Simulation summary

FeZn (P4/mmm), transition: Curie
functional: r²SCAN linear response, Monte Carlo
linear-response Curie temperature T_C: 1067 K